- Al4ThC4 (P2/m): r²SCAN rigidity modulus 91 GPa, E 225 GPa
- Pd5B (P21/c): r²SCAN rigidity modulus 44 GPa, E 121 GPa
- Al17Co4Ba3 (Cmmm): r²SCAN rigidity modulus 53 GPa, E 127 GPa
- HfP2S6 (R3): r²SCAN rigidity modulus 10 GPa, E 25 GPa
- ScSn2 (P6222): r²SCAN rigidity modulus 37 GPa, E 96 GPa
- Al3Pd (Cmcm): r²SCAN rigidity modulus 35 GPa, E 95 GPa
- SnTl2B6O12 (R-3): r²SCAN rigidity modulus 25 GPa, E 64 GPa
- NiAlO5As (P-1): r²SCAN+U rigidity modulus 89 GPa, E 221 GPa